Computed values

- HfSi3Ge3C7 in Cm: GFN1-xTB (tight binding) (remark: doubtful) hole mass (harmonic mean over directions) 4.492 m_e
- sphalerite-type cadmium(II) selenide: vdW-DF3-opt1 hole mass (harmonic mean over directions) 0.118 m_e [measured: CdSe (P63mc): hole mass 0.6 m_e (density-of-states)]
- Mg2Cd3S4Se in Imm2: DFT-r2SCAN (remark: doubtful) hole mass (harmonic mean over directions) 0.534 m_e
- ordered ZnS0.75Te0.125Se0.125 in Pm, monoclinic: DFT-r2SCAN hole mass (harmonic mean over directions) 0.352 m_e, median energy of the optical transitions 6.321 eV, energy of mixing from Zn4S3Te and Zn4S3Se in the R3m structure 1.286 meV/atom